| Formula | Symmetry | Functional | Remark | net magnetic moment μ [μ_B/atom] |
|---|---|---|---|---|
| CrSr$_2$O$_4$ | Fmmm, orthorhombic | r²SCAN | not the ground state | 0.00 |
| FeZrH$_2$ | Cmcm, orthorhombic | r²SCAN | - | 0.00 |